First-principles data

AlIn5WO12 in P1, #1 | MACE-MPA-0 (machine-learned potential) | volume 12.3 Å³ per atom
Al2NP in R3m, #160, neutral Al_i, 28-atom cell | r2SCAN meta-GGA | largest shift of a host atom 0.695 Å
VMoN2(10-10) surface in P63/mmc, #194, 7.3 Å film | DFT-LDA | calculated band gap 0.00 eV
Ruddlesden-Popper Ba2PbO4(0 0 1) surface, 13.4 Å film | revPBE+D3(BJ) | electron affinity 2.41 eV